Computed values

## ZrBeSi in P63/mmc, +0.75% biaxial strain in the (10-10) plane
DFT (PBEsol) results
total energy per atom referenced to zero strain: 1.428 meV atom⁻¹
mean in-plane stress (negative in compression): 2.251 GPa

## BiSbTe2 in P3m1, No. 156
PBE+D3(BJ) results
cell volume per atom: 32.9 A^3/atom